Computed values

Q: What does LDA give for CoPdNi6Ge4Si4 in Cm (remark: doubtful: it includes the strain energy of another functional's geometry)?
A: The energy of mixing from PdNi3Ge2Si2 and CoNi3Ge2Si2 in the Pm structure is 3.572 meV/atom.